First-principles data

Formula & Symmetry & Functional & Result \\
\hline
cubic AuBaCaSb & F$\bar{4}$3m & r2SCAN+rVV10 and r2SCAN & largest longitudinal e 0.19 C/m²; size of hydrostatic d 0.0 pC/N; largest thickness coupling k2 0.2 %; largest clamped film e31f 0.29 C/m²; largest harvesting figure 0.29 GPa \\
Cu4CdZnSn2S8 & P-42m & r2SCAN & largest longitudinal e 0.26 C/m²; largest longitudinal d 3.3 pC/N; largest shear d 7.1 pC/N; size of hydrostatic d 0.0 pC/N; largest longitudinal g 29.8 mV m/N; largest thickness coupling k2 0.5 % \\
hexagonal Cl$_6$Eu$_4$O & P6$_3$mc & r2SCAN+rVV10 and HSE06 & largest longitudinal e 0.22 C/m²; largest longitudinal d 6.0 pC/N; largest shear d 7.3 pC/N; size of hydrostatic d 1.4 pC/N; largest longitudinal g 78.6 mV m/N; largest thickness coupling k2 1.1 % \\
monoclinic Cu$_2$Ga$_2$SSe$_3$ & C2 & r2SCAN & largest longitudinal e 0.07 C/m²; largest longitudinal d 0.6 pC/N; largest shear d 0.8 pC/N; size of hydrostatic d 0.8 pC/N; largest longitudinal g 5.6 mV m/N; largest thickness coupling k2 0.0 % \\
triclinic AlN$_7$O$_2$Si$_5$Sr & P1 & r2SCAN & largest longitudinal e 2.35 C/m²; largest longitudinal g 125 mV m/N; largest thickness coupling k2 12.0 %; largest shear thickness coupling k2 36.0 %; largest clamped film e31f 3.93 C/m²; largest harvesting figure 73.1 GPa \\
orthorhombic lanthanum hafnium oxynitride & I2$_1$2$_1$2$_1$ & r2SCAN & largest longitudinal e 0.53 C/m²; largest longitudinal d 2.9 pC/N; largest shear d 9.6 pC/N; size of hydrostatic d 0.0 pC/N; largest longitudinal g 7.7 mV m/N; largest thickness coupling k2 0.2 % \\
orthorhombic B$_4$BaS$_7$ & Pmn2$_1$ & r2SCAN & largest longitudinal e 0.31 C/m²; largest longitudinal d 2.3 pC/N; largest shear d 2.7 pC/N; size of hydrostatic d 0.1 pC/N; largest longitudinal g 26.3 mV m/N; largest thickness coupling k2 0.7 % \\
orthorhombic Ba$_2$S$_4$Sn & Ama2 & r2SCAN+rVV10 and r2SCAN & largest longitudinal e 0.37 C/m²; largest longitudinal d 12.2 pC/N; largest shear d 25.2 pC/N; size of hydrostatic d 1.8 pC/N; largest longitudinal g 122 mV m/N; largest thickness coupling k2 2.6 % \\
Ag3NbSe4 & P-43m & r2SCAN+rVV10 and r2SCAN & largest longitudinal e 0.08 C/m²; largest longitudinal d 6.2 pC/N; largest shear d 10.7 pC/N; size of hydrostatic d 0.0 pC/N; largest longitudinal g 117 mV m/N; largest thickness coupling k2 0.3 % \\
ZnHfN2 & P3m1 & r2SCAN & largest longitudinal e 2.37 C/m²; largest longitudinal d 12.1 pC/N; largest shear d 23.7 pC/N; size of hydrostatic d 0.7 pC/N; largest longitudinal g 32.7 mV m/N; largest thickness coupling k2 4.1 % \\
tetragonal MgMnSe$_2$ & P$\bar{4}$m2 & r2SCAN+rVV10 and HSE06 & largest longitudinal e 0.21 C/m²; largest longitudinal d 4.8 pC/N; largest shear d 8.8 pC/N; size of hydrostatic d 0.0 pC/N; largest longitudinal g 73.2 mV m/N; largest thickness coupling k2 0.9 % \\
trigonal ordered Mg$_{0.5}$Zn$_{0.5}$S & P3m1 & r2SCAN & largest longitudinal e 0.36 C/m²; largest longitudinal d 5.7 pC/N; largest shear d 10.5 pC/N; size of hydrostatic d 0.2 pC/N; largest longitudinal g 82.2 mV m/N; largest thickness coupling k2 1.6 % \\
AlPO4 & P21 & r2SCAN & largest longitudinal e 0.13 C/m²; largest longitudinal d 2.6 pC/N; largest shear d 6.9 pC/N; size of hydrostatic d 1.0 pC/N; largest longitudinal g 74.8 mV m/N; largest thickness coupling k2 1.0 % \\
orthorhombic Cd$_3$S$_2$Te & Fdd2 & r2SCAN+rVV10 and r2SCAN & largest longitudinal e 0.29 C/m²; largest longitudinal d 6.2 pC/N; largest shear d 10.8 pC/N; size of hydrostatic d 0.3 pC/N; largest longitudinal g 68.8 mV m/N; largest thickness coupling k2 1.1 % \\
tetragonal silver lanthanum double molybdate & I$\bar{4}$ & r2SCAN & largest longitudinal e 0.20 C/m²; largest longitudinal d 4.7 pC/N; largest shear d 10.6 pC/N; size of hydrostatic d 0.0 pC/N; largest longitudinal g 40.5 mV m/N; largest thickness coupling k2 0.3 % \\
monoclinic Gd$_{11}$O$_{24}$Y$_5$ & C2 & r2SCAN and HSE06 & largest longitudinal e 0.02 C/m²; largest longitudinal d 0.1 pC/N; largest shear d 0.1 pC/N; size of hydrostatic d 0.1 pC/N; largest longitudinal g 0.8 mV m/N; largest thickness coupling k2 0.0 % \\